Simulation summary

Ta2C (space group P-3m1), F migration by the interstitial mechanism, in the slowest direction, along [001] by PBEsol + harmonic transition-state theory on rescaled r²SCAN geometries and vibrations (remark: not checked against measurements; one saddle of the network is mostly a move of host atoms, with an assumed prefactor) → log₁₀[D(100 °C)/(m² s⁻¹)] -75.4, log₁₀[D(400 °C)/(m² s⁻¹)] -44.1, log₁₀[D(800 °C)/(m² s⁻¹)] -29.6, apparent activation energy of the diffusion coefficient at 400 °C 5.20 eV, log10 of the diffusion pre-exponential factor D_0 (m²/s) at 400 °C -5.1